First-principles data

Task: estimate the DFT-PBE result for Al incorporated on the Ge sublattice (AlGe) (site 3 of 3) in ordered NiSi$_{0.25}$Ge$_{0.75}$ (Pm) (dopant: Al, 16.7%).
Answer: density of states within about 0.4 eV of the Fermi energy 0.304 states/eV per atom